[HSE] GaN (wurtzite), Zn content 4.17% and Sn content 4.17% of cation sites, σ = 0, single SQS configuration, Ga44Zn2Sn2N48 (remark: not checked against measurements): thickness-mode electromechanical coupling coefficient kt² = 1.8 %